Crystal  System  Functional  Remark  Molecular adsorption energy (negative if bound) [eV]
amorphous HfO2 with 6.7 OH per nm²  isopropoxodimethylaluminium adsorbed, 1.19 nm² cell  r²SCAN+rVV10  not checked against measurements; includes a rearrangement of the surface; one patch of a glass that a learned potential made  -2.75